formula; case; method; remark; result
4H-silicon carbide; carbon–chlorine complex (C_Si–Cl_C), 4H polytype, charge +3, Cs symmetry, local vibrational mode: the 2nd highest of 4; HSE06 at r2SCAN's lattice; may lie within the host's longitudinal optical band; mode frequency (harmonic) 1021 cm-1
a-SiO2 with 4.1 F/nm²; aniline adsorbed, A = 1.45 nm² per cell; HSE06-D3(BJ)//r2SCAN+rVV10; "not checked against measurements; one patch of a glass that a learned potential made; the slab has a lower form"; energy change on adsorption of the intact molecule (negative if bound) -0.79 eV
atomic O adsorbed on Ir(111) precovered with 1.9 (EtCp) per nm²; 1.61 nm² cell; rev-vdW-DF2; -; "q_ads (Bader) -0.82 e; adsorption-induced work function change 0.05 eV; highest adsorbate normal-mode frequency (harmonic approximation) 482 cm-1"
single Zn atom on freestanding GaS monolayer with one S vacancy in the top S layer; -; r2SCAN+rVV10; "not checked against measurements; a lower state that displaces an atom of the sheet isn't counted"; out-of-plane migration barrier through the layer, starting at the deepest site 1.98 eV
amorphous MoO3 slab with a surface OH density of 4.1 per nm², modeling the native oxide on molybdenum; reaction HfCp2Me2 → Hf(C5H5)2Me* + Me* (HfCp2Me2 = bis(cyclopentadienyl)dimethylhafnium), A = 1.46 nm² per cell; r2SCAN+rVV10; "this method missed its lab check on barriers; from a constrained structure, not a true saddle; one patch of a glass that a learned potential made"; "ETS − EIS, with the adsorbed state as initial state (IS) 0.82 eV; transition-state energy relative to the separated reactants -0.09 eV"
gas-phase reaction SbH2Ph → SbH + C6H6; -; transition-state theory on ωB97M(2)//PBE0-D3(BJ); "not checked against measurements; the products need a change of spin"; "log10 of the first-order rate coefficient at the high-pressure limit, in s⁻¹, at 200 °C -4.3; log10 of the first-order rate coefficient at the high-pressure limit, in s⁻¹, at 300 °C -1.3; log10 of the first-order rate coefficient at the high-pressure limit, in s⁻¹, at 400 °C 0.8"
gaseous Ga(NHtBu)3; -; PBE0-D3(BJ); -; "Ga-L bond length (L bound through N) 1.822 Å; IAO charge on the central Ga 0.92 e; atoms-in-molecules (AIM) charge of the central Ga atom 1.66 e"
β-Si3N4(0001) with surface densities of 6.0 nm⁻² for NH2 and 6.0 nm⁻² for NH; "band of the N-H stretch of hydrogen-bonded NH2 bonded to two Si (the lower in wavenumber of 2 such; one mode per cell) at the reacting site after the step N-H* + MoCl5 → N-MoCl4* + HCl, in-plane cell area of 1.5 nm²"; rev-vdW-DF2; the product may have lower forms; average length of the bonds undergoing the stretching vibration 1.065 Å
a-TiO2 with an OH site density of 4.1 sites/nm²; "reaction MoCl5 → MoCl4* + Cl* at a full inhibitor layer of (dimethylamino)trimethylsilane (bound by SiMe3(NMe2) + H* → SiC3H9* + C2H7N; 3.4 per nm²), less one molecule per cell,, A = 1.46 nm², P = 10 Pa"; transition-state theory on optB88-vdW//r2SCAN+rVV10; "not checked against measurements; from a constrained structure, not a true saddle; one patch of a glass that a learned potential made; with estimated vibrations"; lg(k/s⁻¹) for the reaction starting from the adsorbed state, 400 °C 11.2
the reactant complex of the gas-phase oxidative addition RhCl(CO) + HCl → RhHCl2(CO); triplet; PBE0-D3(BJ)//ωB97X-D3(BJ); not checked against measurements; enthalpy relative to the separated reactants at 298 K -44.2 kJ/mol
hexagonal boron nitride; oxygen–vacancy complex (O_N–V_B), at the measured lattice, charge -2, atom: O with 2 B at 1.37 Å, part of the defect; HSE06 ΔSCF on r2SCAN geometries; such values missed their lab check; O 1s core-level shift with respect to O_N in the +1 charge state -5.49 eV
AlN (wurtzite), Sb content 25% of cation sites; zero stress, one Al36Sb12N48 special quasirandom structure (SQS); r2SCAN+rVV10; not checked against measurements; "lattice constant a 3.250 Å; c-axis lattice parameter 5.170 Å"
rutile TiO2 with 1 Ti replaced by Al and 1 by Ta in a supercell of 8 formula units; lowest-energy configuration found, relaxed to zero stress, space group Cm; r2SCAN+rVV10; not checked against measurements; "average length of the bonds to titanium 1.950 Å; shortest Ti–X bond (X = any bonded atom) 1.829 Å; effective coordination number of Ti 5.8; maximum displacement of titanium atoms from their ideal sites 0.16 Å; average length of the bonds to aluminum 1.919 Å; shortest Al–X bond (X = any bonded atom) 1.889 Å"
gas-phase dissociation SnH2Me2⁻ → SnHMe2 + H⁻; -; ωB97M-V//ωB97X-D3(BJ); "not checked against measurements; the ion is at best metastable"; E_diss at 0 K 1.74 eV
gas-phase negative ion formation via e⁻ + SiH2ClI → SiHClI⁻ + H; -; B2GP-PLYP-D3(BJ)//ωB97X-D3(BJ); not checked against measurements; thermochemical reaction threshold ΔE(0 K) 1.18 eV
amorphous indium gallium zinc oxide with an atomic ratio of In:Ga:Zn = 4:2:3; In atom (bonded to 6 O at 2.09 to 2.28 Å), quenched sample no. 5, free of defects; LAK on r2SCAN geometries; "such values missed their lab check, which had only other elements; a learned potential made the glass"; ¹¹⁵In NQCC (C_Q) 170 MHz
silicon-I; aluminum–zinc complex (Al_Si–Zn_Si), charge 0, spin 1/2, about Cs symmetry, nucleus: Zn with 3 Si at 2.32 to 2.39 Å and 1 Al at 2.88 Å, part of the defect, 2.39 Å from the atom with the most spin; r2SCAN on HSE06 geometries; the cell is far too small for this state; "⁶⁷Zn quadrupolar coupling constant CQ 57.8 MHz; ∫(ρ↑ − ρ↓) dV over the atom's Voronoi cell 0.069 electrons"
SiO* → O* + Si* on Si-terminated tetragonal MoSi2(112); -; optB88-vdW//rev-vdW-DF2; "the same calculation in rev-vdW-DF2 missed its lab check; the surface itself rearranges"; energy barrier for the surface reaction from the adsorbed initial state 0.76 eV
polar orthorhombic ZrO2 (space group 29) with cation-site Al at 6.25% and compensating O vacancies on 1.56% of the O sublattice; (001) thin film under -2% epitaxial strain, equal biaxial, one Zr30Al2O63 SQS supercell, single-domain, Cartesian 1 along the longest lattice vector of the polar cell, 3 along +P with fluorite as the zero of polarization; r2SCAN+rVV10; "not checked against measurements; functionals disagree widely"; effective piezoelectric coefficient d33,f of a clamped film along the film normal -1.92 pm/V
NiCp2 adsorbed on bare NiSi(010), in the setting Pnma, whose b is the shortest axis; not dissociated, surface concentration 0.89E14 cm-2; r2SCAN+rVV10; "partly dissociated, with a bond stretched by over 18%; the thin slab distorts; the surface is metastable, as it has a lower form"; "minimum C-Si distance between adsorbate C and surface Si 1.94 Å; largest change in nickel-carbon bond length on adsorption 0.628 Å; largest adsorption-induced change in C-C bond length 0.148 Å; largest change in carbon-hydrogen bond length on adsorption 0.016 Å"
hydroxylated monoclinic ZrO2(-111) facet bearing 4.5 bridging OH groups per square nanometer; "reaction O-H* + Ru(tmm)(CO)3 → O-Ru(CO)3(tmm·H)* (Ru(tmm)(CO)3 = tricarbonyl(trimethylenemethane)ruthenium) at a full inhibitor layer of butanal (bound by butanal + H* → C4H9O*; 3.0 per nm²), A = 1.33 nm², P = 10 Pa"; transition-state theory on rev-vdW-DF2//r2SCAN+rVV10; "not checked against measurements; from a constrained structure, not a true saddle; the product can fall back, so it assumes a further step that takes 1 s; the true top may be higher; with estimated vibrations"; "log₁₀ of the net reaction rate per surface site (s⁻¹) at 150 °C, side reactions ignored -27.1; log₁₀ of the net reaction rate per surface site (s⁻¹) at 250 °C, side reactions ignored -24.5; log₁₀ of the net reaction rate per surface site (s⁻¹) at 350 °C, side reactions ignored -22.7"
gas-phase bond fission of GaHBr yielding GaH + Br; -; PBE0-D3(BJ)//ωB97X-D3(BJ); not checked against measurements; bond dissociation energy (BDE) at 0 K 2.48 eV
wurtzite GaN with Y on 33.3% of the cation sites; (0001) film at -1% biaxial strain, one quasi-random Ga32Y16N48 cell, uniform polarization reversal through the layered hexagonal structure; GGA-PBEsol; "the same calculation in r2SCAN+rVV10 missed its lab check; real films switch at far lower fields"; "Ec (intrinsic, max. path slope, forward) 28.8 MV/cm; intrinsic coercive field from max. dE/dP along the path, backward switching 29.6 MV/cm"
low-density a-InGaZnO4 (ρ = 5.53 g/cm³); "In atom (with a share of the trapped electrons; neighbours O at 2.11, 2.13 and 2.41 Å; nearest metal Zn at 2.61 Å; 4.38 Å from the defect) at interstitial H (charge -1; as a hydroxyl; nearest metals Zn at 2.5 Å, Zn at 2.5 Å, Zn at 2.7 Å, Zn at 3.2 Å and Zn at 3.6 Å)"; LAK on r2SCAN geometries; "such values missed their lab check, which had only other elements; a learned potential made the glass; it may ionize in a larger cell; metals trap two of the electrons, and in HSE06 such forms are almost never as stable as charge +1; includes a lasting rearrangement of the glass; the sign means little, as η is near 1"; "¹¹⁵In NQCC (C_Q) -414 MHz; asymmetry ηQ of the quadrupole coupling tensor 0.98"